Simulation summary

GFN1-xTB (tight binding) gives hexagonal diamond silicon (P63/mmc, #194) (uniaxially strained by +1.6% along [0001]) a calculated minimum direct band gap of 0.903 eV. Measurements on unstrained Si (phase not stated) find a smallest direct gap of 3.4 eV (4.2 K, at Γ point).